Calculated properties

Formula & Symmetry & Case & Method & Remark & Result \\
\hline
NpS & No. 225 & - & r²SCAN & - & volume 22.0 Å³ per atom \\
ScPdCuSn & No. 216 & - & PET-MAD-S 1.6 (machine-learned potential) & - & bulk modulus 109 GPa \\
Y$_{2}$RuNiGa$_{4}$ & No. 38 & La on the Y site (next to 10 Ga and 3 Ni), on 1 of 8 sublattice sites & vdW-DF-C09 & - & density of states within about 0.4 eV of the Fermi level 0.614 states/eV per atom \\
ScRh$_{2}$Ni & No. 123 & Pt on the Ni site, on 1 of 8 sublattice sites & HSE & - & substitution energy -1.18 eV \\
Y3CuAl3 & P-1 & Si substituting for Al (next to 2 Al), 1 in 12 & N12 & - & density of states within about 0.4 eV of the Fermi level 0.816 states/eV per atom \\
CdHgSeTe & P1 & Zn substituting for Hg (site 2 of 3), 1 in 9 & LC-ωPBE & - & theoretical widest gap near the Fermi level 5.188 eV; theoretical gap between filled and empty levels 5.188 eV \\
ScSbSe$_{3}$ & - & Pb on the Sb site in a sheet, on 1 of 4 sublattice sites & HSE & - & theoretical widest gap near the Fermi level 1.148 eV; theoretical gap between filled and empty levels 0.000 eV \\
Li$_{2}$AgMnCl$_{6}$ & No. 1 & neutral missing Cl atom (site 3 of 6), 30-atom supercell, elemental reference states & HSE & doubtful: it includes the strain energy of another functional's geometry & defect formation energy 0.58 eV \\
In2Ga2P3As & Cm & (010) surface, 4.0 Å film & HISS & - & theoretical smallest direct gap 2.887 eV \\
tetragonal zircon BiVO$_{4}$ & - & Hf on the vanadium site, 25% Hf doping & GGA-PBEsol & doubtful & net spin moment of the cell 0.221 μB; largest spin moment on one atom 0.026 μB \\
Mg3Cd2HgS6 & Cm & Au substituting for Cd (site 2 of 2), 1 in 6 & PET-OMat-S+D3(BJ) (machine-learned potential) & - & substitution energy 2.07 eV \\
open-framework Si (Si24) & - & substitutional W impurity (site 2 of 3), on 1 of 36 sublattice sites & GGA-PBEsol & - & substitution energy 3.97 eV \\
Ag$_{2}$BiInS$_{4}$ & No. 31 & Sn on the In site, on 1 of 4 sublattice sites & HSE & doubtful: it includes the strain energy of another functional's geometry & substitution energy 1.38 eV \\
BaZnAlSi$_{2}$ & No. 119 & (100)-oriented surface, 6.7 Å slab & HSEsol & - & density of states within about 0.2 eV of the Fermi level 0.434 states/eV per atom \\
AgIBr$_{2}$ & No. 12 & (100)-oriented surface, 11.0 Å slab & LDA & - & ionization potential 5.82 eV \\
BaCu$_{2}$Al$_{3}$ & No. 191 & Pd on the Cu site, on 1 of 12 sublattice sites & AM05 & - & density of states within about 0.4 eV of the Fermi level 0.385 states/eV per atom \\
HfTiRh$_{6}$ & No. 123 & neutral missing Hf atom, 32 atoms/cell & HSE & - & density of states within about 0.4 eV of the Fermi level 0.651 states/eV per atom \\
ScAg2Sb & P4/mmm & Ta substituting for Sc, 1 in 8 & r2SCAN-L & - & density of states within about 0.4 eV of the Fermi level 0.345 states/eV per atom \\
Ir2Al3 & P-3m1 & neutral Kr interstitial, 45-atom cell, Al-rich & r²SCAN & - & defect formation energy 4.42 eV \\
cubic double perovskite Sr$_{2}$AlNbO$_{6}$ & - & Na on the Sr site, 7.14% Na doping & optB86b-vdW & - & theoretical widest gap near the Fermi level 3.047 eV; theoretical gap between filled and empty levels 0.000 eV \\
K$_{3}$Ni$_{2}$F$_{7}$ & No. 139 & O on the F site (site 3 of 3), on 1 of 14 sublattice sites & HSE & not the ground state; doubtful & theoretical widest gap near the Fermi level 2.494 eV \\
TiTaNb2C3 & R3m & (11-20) surface, 4.7 Å film & r2SCAN+SOC & - & work function 3.72 eV \\
MgCdZn$_{2}$S$_{4}$ & No. 156 & - & GGA-PBEsol & - & shear modulus (Hill average) 23.52 GPa; Young's modulus (Hill average) 63.18 GPa; elastic constant C11 98.79 GPa; elastic constant C12 52.94 GPa \\
SrCuO$_{2}$ & - & (100)-oriented film, about 9 Å thick, with cobalt in place of the outermost copper & GGA-PBEsol & - & work function 2.91 eV \\